Computed values

r²SCAN predicts that InGa7N8 (space group Cm) has an rms vibrational amplitude of N in the a direction at 298 K of 0.064 Å, a r.m.s. amplitude of vibration of nitrogen parallel to the b axis at 298 K of 0.064 Å and a √⟨u_c²⟩ of N at 298 K of 0.064 Å.
r²SCAN gives AuRbF4 (space group I4/mcm, tetragonal) a √⟨u_c²⟩ of Rb at 298 K of 0.159 Å, a √⟨u_⊥c²⟩ of Rb at 298 K of 0.160 Å, a √⟨u_c²⟩ of Au at 298 K of 0.140 Å, a √⟨u_⊥c²⟩ of Au at 298 K of 0.146 Å, a √⟨u_c²⟩ of F at 298 K of 0.245 Å and a √⟨u_⊥c²⟩ of F at 298 K of 0.225 Å.
r2SCAN+rVV10 predicts that BeHgTe2 (space group Pmc21, orthorhombic) has an rms vibrational amplitude of Te in the a direction at 298 K of 0.114 Å, a r.m.s. amplitude of vibration of tellurium parallel to the b axis at 298 K of 0.114 Å and a √⟨u_c²⟩ of Te at 298 K of 0.106 Å.
r2SCAN+rVV10 gives W2Se3S (space group P-6m2, hexagonal) a √⟨u_c²⟩ of W at 298 K of 0.063 Å, a √⟨u_⊥c²⟩ of W at 298 K of 0.064 Å, a √⟨u_c²⟩ of Se at 298 K of 0.068 Å, a √⟨u_⊥c²⟩ of Se at 298 K of 0.072 Å, a √⟨u_c²⟩ of S at 298 K of 0.070 Å and a √⟨u_⊥c²⟩ of S at 298 K of 0.074 Å.
r²SCAN predicts that Y5N (space group R-3m) has a √⟨u_c²⟩ of Y at 298 K of 0.095 Å, a √⟨u_⊥c²⟩ of Y at 298 K of 0.093 Å, a √⟨u_c²⟩ of N at 298 K of 0.102 Å and a √⟨u_⊥c²⟩ of N at 298 K of 0.086 Å.
r²SCAN gives Ga2Ca3N4 (space group C2/c, monoclinic) an rms vibrational amplitude of Ca in the a direction at 298 K of 0.078 Å, a r.m.s. amplitude of vibration of calcium parallel to the b axis at 298 K of 0.079 Å, a √⟨u_c²⟩ of Ca at 298 K of 0.099 Å, an rms vibrational amplitude of Ga in the a direction at 298 K of 0.068 Å, a r.m.s. amplitude of vibration of gallium parallel to the b axis at 298 K of 0.063 Å and a √⟨u_c²⟩ of Ga at 298 K of 0.066 Å.
r2SCAN+U predicts that CrNa2F4 (space group P21/c, monoclinic) has an rms vibrational amplitude of Na in the a direction at 298 K of 0.121 Å, a r.m.s. amplitude of vibration of sodium parallel to the b axis at 298 K of 0.139 Å, a √⟨u_c²⟩ of Na at 298 K of 0.110 Å, an rms vibrational amplitude of Cr in the a direction at 298 K of 0.093 Å, a r.m.s. amplitude of vibration of chromium parallel to the b axis at 298 K of 0.097 Å and a √⟨u_c²⟩ of Cr at 298 K of 0.102 Å.
r²SCAN predicts that Ta2RuO7F (space group Cmmm, orthorhombic) has an rms vibrational amplitude of Ru in the a direction at 298 K of 0.055 Å, a r.m.s. amplitude of vibration of ruthenium parallel to the b axis at 298 K of 0.048 Å, a √⟨u_c²⟩ of Ru at 298 K of 0.058 Å, an rms vibrational amplitude of Ta in the a direction at 298 K of 0.058 Å, a r.m.s. amplitude of vibration of tantalum parallel to the b axis at 298 K of 0.051 Å and a √⟨u_c²⟩ of Ta at 298 K of 0.047 Å.
r²SCAN gives W2Gd2O9 (space group P-1, triclinic) an rms vibrational amplitude of O in the a direction at 298 K of 0.086 Å, a r.m.s. amplitude of vibration of oxygen parallel to the b axis at 298 K of 0.085 Å and a √⟨u_c²⟩ of O at 298 K of 0.089 Å.
r²SCAN predicts that KPrS2O8 (space group P-1, triclinic) has an rms vibrational amplitude of S in the a direction at 298 K of 0.085 Å, a r.m.s. amplitude of vibration of sulfur parallel to the b axis at 298 K of 0.083 Å, a √⟨u_c²⟩ of S at 298 K of 0.087 Å, an rms vibrational amplitude of O in the a direction at 298 K of 0.113 Å, a r.m.s. amplitude of vibration of oxygen parallel to the b axis at 298 K of 0.111 Å and a √⟨u_c²⟩ of O at 298 K of 0.114 Å.
r2SCAN+U gives TiNiZnO4 (space group Imma, orthorhombic) an rms vibrational amplitude of Ti in the a direction at 298 K of 0.092 Å, a r.m.s. amplitude of vibration of titanium parallel to the b axis at 298 K of 0.073 Å, a √⟨u_c²⟩ of Ti at 298 K of 0.066 Å, an rms vibrational amplitude of O in the a direction at 298 K of 0.073 Å, a r.m.s. amplitude of vibration of oxygen parallel to the b axis at 298 K of 0.070 Å and a √⟨u_c²⟩ of O at 298 K of 0.071 Å.
r2SCAN+U predicts that MoGaO4 (space group I41md, tetragonal) has a √⟨u_c²⟩ of Ga at 298 K of 0.056 Å, a √⟨u_⊥c²⟩ of Ga at 298 K of 0.064 Å, a √⟨u_c²⟩ of Mo at 298 K of 0.053 Å, a √⟨u_⊥c²⟩ of Mo at 298 K of 0.054 Å, a √⟨u_c²⟩ of O at 298 K of 0.066 Å and a √⟨u_⊥c²⟩ of O at 298 K of 0.072 Å.
r²SCAN gives TaW (space group Imma) an rms vibrational amplitude of Ta in the a direction at 298 K of 0.055 Å, a r.m.s. amplitude of vibration of tantalum parallel to the b axis at 298 K of 0.054 Å, a √⟨u_c²⟩ of Ta at 298 K of 0.052 Å, an rms vibrational amplitude of W in the a direction at 298 K of 0.052 Å, a r.m.s. amplitude of vibration of tungsten parallel to the b axis at 298 K of 0.052 Å and a √⟨u_c²⟩ of W at 298 K of 0.052 Å.
r²SCAN predicts that orthorhombic perovskite TaNaO3 (space group Pnma, orthorhombic) has an rms vibrational amplitude of O in the a direction at 298 K of 0.086 Å, a r.m.s. amplitude of vibration of oxygen parallel to the b axis at 298 K of 0.085 Å and a √⟨u_c²⟩ of O at 298 K of 0.083 Å.
r²SCAN predicts that Mg2SnGeN4 (space group Pmn21) has an rms vibrational amplitude of Mg in the a direction at 298 K of 0.070 Å, a r.m.s. amplitude of vibration of magnesium parallel to the b axis at 298 K of 0.068 Å, a √⟨u_c²⟩ of Mg at 298 K of 0.075 Å, an rms vibrational amplitude of Sn in the a direction at 298 K of 0.060 Å, a r.m.s. amplitude of vibration of tin parallel to the b axis at 298 K of 0.061 Å and a √⟨u_c²⟩ of Sn at 298 K of 0.062 Å.
r2SCAN+U predicts that MnCoLa2O6 (space group P21/c, monoclinic) has an rms vibrational amplitude of La in the a direction at 298 K of 0.071 Å, a r.m.s. amplitude of vibration of lanthanum parallel to the b axis at 298 K of 0.074 Å, a √⟨u_c²⟩ of La at 298 K of 0.070 Å, an rms vibrational amplitude of Co in the a direction at 298 K of 0.062 Å, a r.m.s. amplitude of vibration of cobalt parallel to the b axis at 298 K of 0.063 Å and a √⟨u_c²⟩ of Co at 298 K of 0.061 Å.